Compound  Space group  Case  Method  Remark  Result
La2Ru2Ga2C  -  (100) slab, ~13 Å thick, indexed on the ordered crystal's axes, outermost Ga replaced by In  PBEsol  -  theoretical band gap 0.00 eV
TeAsCl  -  substitutional O on the Cl site (O_Cl) in a sheet, 1 in every 12 substituted  PBEsol  doubtful  work function 5.30 eV
HgZn2Te3  Imm2  (010) surface, 19.7 Å film  PBEsol  -  electron affinity 4.11 eV
Ta2NbAsP2 (010) surface  No. 38  19.9-Å-thick slab  HSE06  -  density of states within about 0.2 eV of the Fermi level 0.181 states/eV per atom
LaScPd6  No. 123  -  r2SCAN  -  lattice constant a 4.099 Å; lattice constant c 8.146 Å
MgZr3Pt2PdIn2 (010) surface  No. 38  13.1-Å-thick slab  HSE06  -  theoretical band gap 0.00 eV
YPd9In2  P4/mmm  Cu substituting for Pd (site 4 of 4), 1 in 18  PBEsol  -  substitution energy 0.30 eV
TiPtCuAl  No. 216  -  EAM (force field)  -  volume 15.1 Å³/atom
IrSbS (010) surface  No. 29  18.1-Å-thick slab  r2SCAN  -  surface energy 1.61 J/m2
Na3Li2RuO4  No. 5  -  r2SCAN  -  mean electron mass 3.35 m_e
Sc6Ir5Pt  Cmmm  (010) surface, 19.9 Å film  r2SCAN  -  work function 4.06 eV
TaMoN  P4/nmm  (110) surface, 10.8 Å film  r2SCAN  -  work function 3.77 eV
CaLa2Ni4Ga2 (010) surface  No. 12  8.3-Å-thick slab  r2SCAN  -  density of states within about 0.2 eV of the Fermi level 0.803 states/eV per atom
HfZrTiTe3Se3  Cm  -  rev-vdW-DF2  -  density of states within about 0.4 eV of the Fermi level 0.353 states/eV per atom; energy of mixing from HfZrTiTe6 and HfZrTiSe6 in the Cm structure 0.263 meV/atom
ordered In0.2Al0.8As0.6Sb0.4 (010) surface  No. 8  4.2-Å-thick slab  r2SCAN  -  electron affinity 3.60 eV
Rb2LiIrH6  No. 164  -  TASK  -  mean electron mass 1.26 m_e
Hf2TaSSe5  -  neutral Se vacancy defect (Vac_Se) (site 1 of 5) in a sheet, calculated in a cell of 27 atoms  BEEF-vdW  -  work function 5.12 eV
ordered In0.8Ga0.2As0.2Sb0.8  No. 119  -  SevenNet-l3i5 (machine-learned potential)  -  volume 33.7 Å³/atom
ZnPb3S4  No. 221  -  MN15-L  -  density of states within about 0.4 eV of the Fermi level 0.122 states/eV per atom
TiNi6Ge  No. 123  neutral Ni vacancy defect (Vac_Ni) (next to 4 Ge and 8 Ni), calculated in a cell of 32 atoms  HSE06  -  density of states within about 0.4 eV of the Fermi level 0.275 states/eV per atom
ordered Ba2.5Sr0.5Zn3Ga  No. 1  close dopant pair  HSE06  doubtful: it includes the strain energy of another functional's geometry  interaction energy of the pair (negative for attraction) 0.041 eV
PdSbF6  No. 225  -  PBEsol  -  volume 18.0 Å³/atom
Ta3WMo2 (100) surface  No. 65  9.2-Å-thick slab  r2SCAN  doubtful  density of states within about 0.2 eV of the Fermi level 0.807 states/eV per atom
KClF6  R-3  Br substituting for Cl, 1 in 4  r2SCAN  doubtful: two programs disagree under PBEsol  substitution energy -2.60 eV